{"formula": "BeRu4Si2Ti(101) surface", "sg": "I41/amd", "xc": "DFT (r2SCAN)", "work function Φ [eV]": 4.3}
{"formula": "SSb2Sc3(10-13) surface", "sg": "P-3m1", "xc": "r²SCAN+rVV10", "work function Φ [eV]": 3.7}
{"formula": "calcium digermanide (CaGe2)", "sg": "I41/amd", "case": "(110) slab", "xc": "DFT (PBEsol)", "work function Φ [eV]": 3.7}
{"formula": "ErMg2S2Se(10-13) surface", "sg": "P-3m1", "xc": "DFT (r2SCAN)", "work function Φ [eV]": 3.1}
{"formula": "BiF4Sr3(100) surface", "sg": "P4/mmm", "xc": "DFT (r2SCAN)", "work function Φ [eV]": 1.9}
{"formula": "Sn3Ge", "sg": "P-4m2", "case": "(112) surface", "xc": "DFT (r2SCAN)", "work function Φ [eV]": 4.5}
{"formula": "As4Sc5Te(105) surface", "sg": "Immm", "xc": "DFT (r2SCAN)", "work function Φ [eV]": 3.8}
{"formula": "BIr3Y(221) surface", "sg": "Pm-3m", "xc": "r²SCAN+rVV10", "work function Φ [eV]": 4.5}
{"formula": "N4ScTa2Zr(10-10) surface", "sg": "P-3m1", "xc": "DFT (r2SCAN)", "work function Φ [eV]": 3.3}
{"formula": "Co4Pt(101) surface", "sg": "I4/m", "xc": "DFT (r2SCAN)", "work function Φ [eV]": 4.3}
{"formula": "D022 TiAl3", "sg": "I4/mmm", "case": "(112) surface", "xc": "DFT (r2SCAN)", "work function Φ [eV]": 4.2}
{"formula": "Ba2O6PbTa(0001) surface", "sg": "R-3", "xc": "DFT-LDA", "work function Φ [eV]": 3.5}
{"formula": "rutile-type osmium dioxide(110) surface", "xc": "DFT (r2SCAN)", "work function Φ [eV]": 5.0}
{"formula": "DyGaSn(10-14) surface", "sg": "P63/mmc", "xc": "DFT (r2SCAN)", "work function Φ [eV]": 4.0}
{"formula": "Ti2WRe5", "sg": "R-3m", "case": "(01-18) surface", "xc": "DFT (r2SCAN)", "work function Φ [eV]": 4.9}
{"formula": "Ni5Si3(311) surface", "sg": "C2/c", "case": "no spin", "xc": "DFT (r2SCAN)", "work function Φ [eV]": 5.0}